amorphous InGaZnO4, O atom (bonded to 1 In, 1 Ga and 2 Zn; 3.28 Å from the defect) at interstitial H (charge +1; as a hydroxyl; nearest metals Zn at 2.5 Å, Ga at 2.5 Å, In at 2.6 Å, In at 3.4 Å and In at 3.4 Å) | HSE06 on r²SCAN geometries (remark: such values missed their lab check; a learned potential made the glass) | ¹⁷O quadrupolar coupling constant C_Q 3.66 MHz